Crystal; Symmetry; Method; Result
Sr₂Sc₂Ag₂TeSe₅; Cm, monoclinic; DFT-r2SCAN; "average distance from Te to its 3 nearest neighbors 2.880 Å; average distance from Se to its 3 nearest neighbors 2.693 Å"
Ta₃Te₅Se; Cm, monoclinic; r2SCAN+D3(BJ); "average distance from Te to its 3 nearest neighbors 2.809 Å; average distance from Se to its 3 nearest neighbors 2.587 Å"
VIr₂TeSe₅; Cm, monoclinic; DFT-r2SCAN; "average distance from Te to its 3 nearest neighbors 2.668 Å; average distance from Se to its 3 nearest neighbors 2.508 Å"
Mo₂Re₂S₅Te₂Se; Pm, monoclinic; r2SCAN+D3(BJ); "average distance from Te to its 3 nearest neighbors 2.738 Å; average distance from Se to its 3 nearest neighbors 2.518 Å"
WHfTe₃S; Cm, monoclinic; r2SCAN+rVV10; "average distance from Te to its 3 nearest neighbors 2.846 Å; average distance from S to its 3 nearest neighbors 2.427 Å"
V2Mo2S4Te3Se; Pm; rev-vdW-DF2; "average distance from Te to its 3 nearest neighbors 2.716 Å; average distance from Se to its 3 nearest neighbors 2.520 Å"
AgAlSiTe₂Se₂; C2, monoclinic; DFT-HSE06; "average distance from Te to its 3 nearest neighbors 2.641 Å; average distance from Se to its 3 nearest neighbors 2.483 Å"
Hf₂Ti₂Te₃S₃Se₂; P1, triclinic; rev-vdW-DF2; average distance from Te to its 3 nearest neighbors 2.839 Å
Bi₄TeS₅; Pmn2₁, orthorhombic; HSE06+D3; average distance from Te to its 3 nearest neighbors 3.083 Å
HfZrTiTe₄Se₂; Cm, monoclinic; r2SCAN+D3(BJ); "average distance from Te to its 3 nearest neighbors 2.856 Å; average distance from Se to its 3 nearest neighbors 2.624 Å"